HSE06 predicts that ruthenium at the titanium position (RuTi) in ZrTiTe4 (P2/m) (substituted fraction x = 1/4) has an average DOS within approximately ±0.4 eV of the Fermi level of 0.246 states/eV per atom.

N12-SX predicts that NiV2Se6 (C2/m) has an average DOS within approximately ±0.4 eV of the Fermi level of 0.153 states/eV per atom.

r2SCAN predicts that a neutral Pu vacancy in PuPt2 (Fd-3m) (24-atom cell) has an average DOS within approximately ±0.4 eV of the Fermi level of 1.549 states/eV per atom, a DOS spin polarization near EF of 64.58 %, a total spin magnetic moment of the cell of 36.66 Bohr magnetons and a highest spin magnetic moment among all atomic sites of 5.210 Bohr magnetons.

r2SCAN+SOC predicts that palladium at the copper position (PdCu) in Ti6CuZn (P4/mmm) (substituted fraction x = 1/4) has an average DOS within approximately ±0.4 eV of the Fermi level of 1.275 states/eV per atom.

vdW-DF3-opt1 gives YRu2Zn2C (P4/mmm) an average DOS within approximately ±0.4 eV of the Fermi level of 0.476 states/eV per atom.

r2SCAN+SOC predicts that La2Au3Cu (Pmm2) has an average DOS within approximately ±0.4 eV of the Fermi level of 0.658 states/eV per atom.

PBEsol gives nickel at the copper position (NiCu) (next to 4 Cu, 2 Ge and 6 Zn) in Cu6Zn5Ge (P2/m) (substituted fraction x = 1/12) an average DOS within approximately ±0.4 eV of the Fermi level of 0.260 states/eV per atom.

r2SCAN+D3(BJ) predicts that a neutral gold vacancy defect (VAu) in Heusler ScAu2Al (simulation box of 32 atoms) has an average DOS within approximately ±0.4 eV of the Fermi level of 0.424 states/eV per atom.

r2SCAN-L gives sulfur at the selenium position (SSe) in Sb3Se2 (R-3m) (substituted fraction x = 1/14) an average DOS within approximately ±0.4 eV of the Fermi level of 0.515 states/eV per atom.

r2SCAN predicts that InGa2N2As (P3m1) has an average DOS within approximately ±0.4 eV of the Fermi level of 0.074 states/eV per atom.

PBEsol predicts that antimony at the selenium position (SbSe) (next to 3 Mn and 1 Ti) in Mn2TiSe4 (P1) (substituted fraction x = 1/20) has an average DOS within approximately ±0.4 eV of the Fermi level of 0.635 states/eV per atom, a DOS spin polarization near EF of -17.40 %, a total spin magnetic moment of the cell of 30.13 Bohr magnetons and a highest spin magnetic moment among all atomic sites of 3.594 Bohr magnetons.

r2SCAN predicts that gold at the iron position (AuFe) in Fe4PtPd (F-43m) (3.12% Au doping) has an average DOS within approximately ±0.4 eV of the Fermi level of 0.495 states/eV per atom, a DOS spin polarization near EF of -51.31 %, a total spin magnetic moment of the cell of 92.95 Bohr magnetons and a highest spin magnetic moment among all atomic sites of 2.988 Bohr magnetons.

HSE12s predicts that a neutral Ta-on-V antisite in TaVAl (Imma) (36-atom cell) has an average DOS within approximately ±0.4 eV of the Fermi level of 0.573 states/eV per atom.

PBEsol gives Mn2Fe3Ga3 (Pmmm) an average DOS within approximately ±0.4 eV of the Fermi level of 0.716 states/eV per atom, a DOS spin polarization near EF of -33.46 % and a highest spin magnetic moment among all atomic sites of 2.504 Bohr magnetons.

HSE06 predicts that iridium at the cobalt position (IrCo) (4-fold site) in MgCo6AsP3 (P-6m2) (substituted fraction x = 1/18) (remark: doubtful: the cell isn't fully relaxed) has an average DOS within approximately ±0.4 eV of the Fermi level of 0.386 states/eV per atom.

PBEsol predicts that gallium at the tin position (GaSn) (next to 2 Ag and 5 Au) in Au7AgIn6Sn2 (Pmm2) (substituted fraction x = 1/4) has an average DOS within approximately ±0.4 eV of the Fermi level of 0.323 states/eV per atom.

SCAN+rVV10 gives cobalt at the molybdenum position (CoMo) in WC-type molybdenum monocarbide (substituted fraction x = 1/18) an average DOS within approximately ±0.4 eV of the Fermi level of 0.264 states/eV per atom.

HSE06 predicts that iron at the cobalt position (FeCo) (next to 6 Co, 5 Ni and 1 Pd) in Co3PdNi4 (Pm) (substituted fraction x = 1/12) (remark: doubtful: the cells may be in different spin or electronic states, so their differences needn't come from the stated change) has an average DOS within approximately ±0.4 eV of the Fermi level of 0.239 states/eV per atom, a DOS spin polarization near EF of -8.62 %, a total spin magnetic moment of the cell of 38.17 Bohr magnetons and a highest spin magnetic moment among all atomic sites of 3.316 Bohr magnetons.

HSE06 gives Sc2IrInO8 (Cmmm) an average DOS within approximately ±0.4 eV of the Fermi level of 0.081 states/eV per atom.

r2SCAN predicts that RuPdAs (F-43m) has an average DOS within approximately ±0.4 eV of the Fermi level of 0.480 states/eV per atom.

r2SCAN predicts that aluminum at the iron position (AlFe) in Fe2PtNi (I4/mmm) (substituted fraction x = 1/16) has an average DOS within approximately ±0.4 eV of the Fermi level of 0.574 states/eV per atom, a DOS spin polarization near EF of -56.64 % and a highest spin magnetic moment among all atomic sites of 3.159 Bohr magnetons.

PBEsol predicts that manganese at the niobium position (MnNb) in niobium monoxide (NbO) (Pm-3m) (substituted fraction x = 1/12) has an average DOS within approximately ±0.4 eV of the Fermi level of 0.389 states/eV per atom, a DOS spin polarization near EF of 4.04 %, a total spin magnetic moment of the cell of 2.597 Bohr magnetons and a highest spin magnetic moment among all atomic sites of 2.987 Bohr magnetons.

GFN1-xTB (tight binding) predicts that GeSi12C3 (Cm) has an average DOS within approximately ±0.4 eV of the Fermi level of 0.184 states/eV per atom.

PBEsol gives TiNiSi (P-62m) (remark: doubtful: the average over energy may be far from the value at the Fermi level itself, and can even change the other way) an average DOS within approximately ±0.4 eV of the Fermi level of 0.658 states/eV per atom.

r2SCAN predicts that Sc10As3Se3 (P31m) has an average DOS within approximately ±0.4 eV of the Fermi level of 0.670 states/eV per atom.

r2SCAN+D3(BJ)-ATM+SOC gives Ba2Mg3AlGe4 (P-4m2) an average DOS within approximately ±0.4 eV of the Fermi level of 0.173 states/eV per atom.

r2SCAN predicts that uranium arsenide (UAs) (Fm-3m) has an average DOS within approximately ±0.4 eV of the Fermi level of 1.463 states/eV per atom, a DOS spin polarization near EF of 69.24 % and a highest spin magnetic moment among all atomic sites of 2.320 Bohr magnetons. In experiments on UAs (Fm-3m), the ordered moment is 2.2 μB (for U).

PBEsol predicts that yttrium at the tin position (YSn) in zeta′-Au5Sn (substituted fraction x = 1/4) has an average DOS within approximately ±0.4 eV of the Fermi level of 0.305 states/eV per atom.

N12 gives FeNi6 (I4/mmm) an average DOS within approximately ±0.4 eV of the Fermi level of 1.385 states/eV per atom, a DOS spin polarization near EF of -51.90 % and a highest spin magnetic moment among all atomic sites of 2.462 Bohr magnetons.

LDA predicts that Sc3IrGa5 (P31m) has an average DOS within approximately ±0.4 eV of the Fermi level of 0.387 states/eV per atom.

HSE06+D3(BJ) gives arsenic at the sulfur position (AsS) (site 3 of 3) in Ti2Pt2S3Se5 (Pm) (substituted fraction x = 1/6) an average DOS within approximately ±0.4 eV of the Fermi level of 0.191 states/eV per atom.

HSE06 gives a neutral calcium vacancy defect (VCa) in CaFe2SiP (I4mm) (simulation box of 25 atoms) (remark: doubtful: the cells may be in different spin or electronic states, so their differences needn't come from the stated change) an average DOS within approximately ±0.4 eV of the Fermi level of 0.234 states/eV per atom and a total spin magnetic moment of the cell of 24.96 Bohr magnetons.